According to rev-vdW-DF2, PtCo3Ge2Si2 [#6] (at 6 GPa) has a volume per atom of 13 Å^3/atom.
At the LDA level, gamma-P3N5 (-3.6% biaxial strain in the (001) plane) shows a softest optical mode frequency at q = 0 (negative if unstable) of 278.6 cm-1, a ⟨ε∞⟩ of 5.305 and a long-wavelength index of refraction (isotropic average) of 2.303.
According to r2SCAN, ScInN2 [P4/mmm] (+1% uniaxial strain along [110]) has a mean lateral strain ε_lat of -0.275 %.
At the TASK level, WMoSe4 [#187] (-0.8% biaxial strain in the (0001) plane) shows a directionally averaged hole effective mass (harmonic mean) of 0.847 mₑ.